Crystal  Symmetry  Case  Functional  Result
orthorhombic InGa3Al2N6  No. 21  biaxial ε∥ = -3%, (001) plane  r2SCAN  calculated band gap 2.31 eV
tetragonal ZnSn2Se3  No. 139  -  LDA  volume 23.4 A^3/atom